{"formula": "borosilicate glass with a 4:15 molar ratio of boron to silicon (model composition Si30B8O72)", "case": "reaction B-O + NH3 → B-NH2 + H-O of one molecule with one B-O bond, initial state with the molecule next to a single representative bond, d(B–O) = 1.36 Å, ∠B–O–Si = 125°, attacked B bonded to 3 O, leaving O to 1 B + 1 Si", "xc": "r2SCAN+rVV10", "remark": "the glass is a bond-switching model", "separation between the B under attack and the departing O [Å]": 1.43, "separation between the B under attack and the incoming molecule's N [Å]": 1.68, "N–H distance (N from the molecule, H the transferred atom) [Å]": 1.02, "interatomic distance between the departing O and the migrating H [Å]": 2.71}
{"formula": "BPSG (Si28B6P4O75 model, Si:B:P = 14:3:2)", "case": "reaction B-O + NH3 → B-NH2 + H-O of one molecule with one B-O bond, at one 1.36 Å bond picked for a low product, with the attacked B bonded to 3 O, and the leaving O to 1 B and 1 Si at an angle of 149° to the bond, in the product", "xc": "r2SCAN+rVV10", "remark": "the glass is a bond-switching model; other bonds change too", "separation between the B under attack and the departing O [Å]": 3.24, "separation between the B under attack and the incoming molecule's N [Å]": 1.39, "N–H distance (N from the molecule, H the transferred atom) [Å]": 3.98, "interatomic distance between the departing O and the migrating H [Å]": 0.98}